Simulation summary

Co3Ge3Zr (P2_1/m, #11); r2SCAN meta-GGA; mean atomic volume 14.9 Å3/atom
Ba3La2Sb4 (P2_1/c, #14); r²SCAN+rVV10; total magnetic moment per atom 0.00 μB/atom
HfLa2O4 (R3m, #160); r2SCAN meta-GGA (remark: the magnetic order is undecided); total magnetic moment per atom 0.10 μB/atom
As2Se5Zr (P-1, #2); r²SCAN+rVV10; mean atomic volume 26.2 Å3/atom